monoclinic Nb6C5, point defect Cd(Nb) (site 2 of 2), 1 out of 18 / r²SCAN / N(E) within ~0.4 eV of E_F: 0.301 states/eV per atom
(101) tetragonal Sr2Cu surface (I4/mcm), thickness t = 12.9 Å / mBEEF / work function Φ: 2.56 eV